Computed values

PRuY (P$\bar{6}$2m, No. 189), cobalt substitutional on ruthenium ($\mathrm{Co_{Ru}}$), 1 out of 9 / DFT-r2SCAN / unit cell dimension a 6.798 angstrom / lattice constant c 3.790 angstrom / ⟨d⟩ from the doped site to its 12 NNs 2.839 angstrom / per-atom volume change ΔV/V$_0$ -0.661 %
CaPdY$_2$ (P4/mmm, No. 123) / DFT-r2SCAN / unit cell dimension a 3.577 angstrom / lattice constant c 9.265 angstrom / density 4.544 g/cm3 / mean distance to the closest neighbouring atom 3.156 angstrom / shortest nearest-neighbor distance 3.016 angstrom
Ta4CdRh11 (P4/mmm), middle pair / DFT-r2SCAN / unit cell dimension a 7.862 angstrom / lattice constant c 7.634 angstrom / shortest Cd–Cd distance 3.817 angstrom
2H-cuprous aluminate (P6$_3$/mmc, No. 194), manganese substitutional on copper ($\mathrm{Mn_{Cu}}$), 1 out of 8 / DFT-r2SCAN / unit cell dimension a 2.845 angstrom / lattice constant c 11.36 angstrom / ⟨d⟩ from the doped site to its 2 NNs 1.906 angstrom / per-atom volume change ΔV/V$_0$ 0.631 %
Ge$_2$Ni$_2$PdW (P4mm, No. 99) / DFT-r2SCAN / unit cell dimension a 3.614 angstrom / lattice constant c 6.228 angstrom
eta-uranium(VI) oxide, hydrogen substitutional on oxygen ($\mathrm{H_{O}}$) (site 1 of 3), 1 out of 24 / DFT-PBEsol / unit cell dimension a 5.192 angstrom / lattice constant b 5.469 angstrom / lattice constant c 7.371 angstrom / ⟨d$_{NN}$⟩ at the dopant site 2.083 angstrom / per-atom volume change ΔV/V$_0$ -0.816 %
La2Pt4Al3Si (P-4m2) / DFT-r2SCAN / unit cell dimension a 4.336 angstrom / lattice constant c 10.19 angstrom
AlB2-type scandium diboride (P6/mmm, No. 191), gallium substitutional on scandium ($\mathrm{Ga_{Sc}}$), doped with 12.5% gallium / DFT-r2SCAN / unit cell dimension a 3.121 angstrom / lattice constant c 3.521 angstrom / ⟨d⟩ from the doped site to its 12 NNs 2.536 angstrom / per-atom volume change ΔV/V$_0$ -1.461 %